{"formula": "non-crystalline In-Zn oxide of metal composition In:Zn = 5:1", "case": "In atom (bonded to 6 O at 2.12 to 2.40 Å), pristine, quenched model 7", "xc": "r2SCAN meta-GGA", "remark": "such values missed their lab check, which had only other elements; a learned potential made the glass; the sign means little, as η is near 1", "¹¹⁵In quadrupole coupling C_Q (eQV_zz/h) [MHz]": 221, "asymmetry parameter η of the electric field gradient tensor": 0.91}
{"formula": "non-crystalline In-Zn oxide of metal composition In:Zn = 2:1", "case": "In atom (with a share of the trapped electrons; neighbours O at 2.11, 2.17, 2.20, 2.27 and 2.34 Å; nearest metal In at 2.87 Å; 2.09 Å from the defect) at an O vacancy (charge 0; the missing O was bonded to 3 In; nearest metals In at 1.7 Å, In at 2.1 Å, In at 3.4 Å, In at 3.6 Å and In at 3.8 Å)", "xc": "r2SCAN meta-GGA", "remark": "such values missed their lab check, which had only other elements; a learned potential made the glass; it may ionize in a larger cell", "¹¹⁵In quadrupole coupling C_Q (eQV_zz/h) [MHz]": 150, "asymmetry parameter η of the electric field gradient tensor": 0.20}
{"formula": "amorphous In-Ga-Zn oxide (In:Ga:Zn = 3:1:1)", "case": "In atom (bonded to 6 O; 4.00 Å from the defect) at an O vacancy holding one H (charge -1; as H on metal; the missing O was bonded to 2 In, 1 Ga and 1 Zn; nearest metals Zn at 2.0 Å, Ga at 2.1 Å, In at 2.3 Å, In at 2.5 Å and In at 3.2 Å)", "xc": "r2SCAN meta-GGA", "remark": "such values missed their lab check, which had only other elements; a learned potential made the glass; it may ionize in a larger cell; metals trap two of the electrons, and in HSE06 such forms are almost never as stable as charge +1; the sign means little, as η is near 1", "¹¹⁵In quadrupole coupling C_Q (eQV_zz/h) [MHz]": -277, "asymmetry parameter η of the electric field gradient tensor": 0.97}
{"formula": "amorphous In-Ga-Zn-O (In:Ga:Zn = 3:2:1)", "case": "In atom (with a share of the trapped electrons; neighbours O at 2.17, 2.18, 2.23, 2.25 and 2.27 Å; nearest metal Ga at 2.70 Å; 4.92 Å from the defect) at an O vacancy holding one H (charge -1; as H on metal; the missing O was bonded to 1 In and 2 Ga; nearest metals Ga at 1.8 Å, In at 2.4 Å, Ga at 2.8 Å, In at 3.4 Å and Ga at 3.5 Å)", "xc": "LAK on r2SCAN geometries", "remark": "such values missed their lab check, which had only other elements; a learned potential made the glass; it may ionize in a larger cell; metals trap two of the electrons, and in HSE06 such forms are almost never as stable as charge +1", "¹¹⁵In quadrupole coupling C_Q (eQV_zz/h) [MHz]": 136, "asymmetry parameter η of the electric field gradient tensor": 0.86}
{"formula": "non-crystalline In-Ga oxide of metal composition In:Ga = 2:1", "case": "In atom (bonded to 5 O at 2.02 to 2.22 Å), pristine, quenched model 7", "xc": "r2SCAN meta-GGA", "remark": "such values missed their lab check, which had only other elements; a learned potential made the glass", "¹¹⁵In quadrupole coupling C_Q (eQV_zz/h) [MHz]": 319, "asymmetry parameter η of the electric field gradient tensor": 0.53}
{"formula": "amorphous In-Ga-Zn-O (In:Ga:Zn = 2:3:1)", "case": "In atom (bonded to 6 O; 3.47 Å from the defect) at interstitial H (charge -1; as H on metal; nearest metals Ga at 1.6 Å, In at 2.0 Å, Zn at 3.0 Å, Ga at 3.1 Å and In at 3.5 Å)", "xc": "HSE06 on r2SCAN geometries", "remark": "such values missed their lab check, which had only other elements; a learned potential made the glass; usually not the lowest form at this charge; includes a lasting rearrangement of the glass", "¹¹⁵In quadrupole coupling C_Q (eQV_zz/h) [MHz]": 183}
{"formula": "amorphous In-Zn oxide (In:Zn = 1:1)", "case": "In atom (bonded to 5 O; 2.62 Å from the defect) at an O vacancy (charge 0; the missing O was bonded to 2 In and 2 Zn; nearest metals In at 1.4 Å, Zn at 1.7 Å, In at 2.6 Å, Zn at 2.7 Å and Zn at 3.0 Å)", "xc": "HSE06 on r2SCAN geometries", "remark": "such values missed their lab check, which had only other elements; a learned potential made the glass; it may ionize in a larger cell", "¹¹⁵In quadrupole coupling C_Q (eQV_zz/h) [MHz]": -171}
{"formula": "non-crystalline In-Ga oxide of metal composition In:Ga = 1:2", "case": "In atom (bonded to 6 O; to 5 O without the defect; 3.56 Å from the defect) at interstitial H (charge -1; as a hydroxyl; nearest metals Ga at 2.3 Å, In at 2.5 Å, In at 2.5 Å, In at 2.8 Å and Ga at 3.1 Å)", "xc": "LAK on r2SCAN geometries", "remark": "such values missed their lab check, which had only other elements; a learned potential made the glass; metals trap two of the electrons, and in HSE06 such forms are almost never as stable as charge +1; includes a lasting rearrangement of the glass", "¹¹⁵In quadrupole coupling C_Q (eQV_zz/h) [MHz]": 101}
{"formula": "amorphous In-Ga-Zn-O (In:Ga:Zn = 1:4:1)", "case": "In atom (bonded to 6 O; 2.52 Å from the defect) at an O vacancy (charge +2; the missing O was bonded to 1 In and 3 Ga; nearest metals Ga at 2.1 Å, Ga at 2.2 Å, Ga at 2.3 Å, In at 2.5 Å and Ga at 3.1 Å)", "xc": "HSE06 on r2SCAN geometries", "remark": "such values missed their lab check, which had only other elements; a learned potential made the glass; includes a lasting rearrangement of the glass", "¹¹⁵In quadrupole coupling C_Q (eQV_zz/h) [MHz]": 202}
{"formula": "amorphous In-Ga-Zn-O (In:Ga:Zn = 10:1:1)", "case": "In atom (bonded to 6 O; 3.89 Å from the defect) at interstitial H (charge -1; as a hydroxyl; nearest metals Ga at 2.7 Å, Zn at 2.7 Å, In at 2.8 Å, In at 3.0 Å and In at 3.2 Å)", "xc": "LAK on r2SCAN geometries", "remark": "such values missed their lab check, which had only other elements; a learned potential made the glass; it may ionize in a larger cell; metals trap two of the electrons, and in HSE06 such forms are almost never as stable as charge +1; includes a lasting rearrangement of the glass", "¹¹⁵In quadrupole coupling C_Q (eQV_zz/h) [MHz]": -246}
{"formula": "non-crystalline In-Ga oxide of metal composition In:Ga = 1:5", "case": "In atom (bonded to 5 O; 3.52 Å from the defect) at interstitial H (charge -1; as H on metal; nearest metals Ga at 1.5 Å, Ga at 2.7 Å, Ga at 2.9 Å, In at 3.2 Å and Ga at 3.3 Å)", "xc": "LAK on r2SCAN geometries", "remark": "such values missed their lab check, which had only other elements; a learned potential made the glass; usually not the lowest form at this charge; includes a lasting rearrangement of the glass", "¹¹⁵In quadrupole coupling C_Q (eQV_zz/h) [MHz]": -237}
{"formula": "amorphous In₂O₃", "case": "In atom (bonded to 6 O at 2.08 to 2.27 Å), pristine, quenched model 5", "xc": "HSE06 on r2SCAN geometries", "remark": "such values missed their lab check, which had only other elements; a learned potential made the glass", "¹¹⁵In quadrupole coupling C_Q (eQV_zz/h) [MHz]": -198}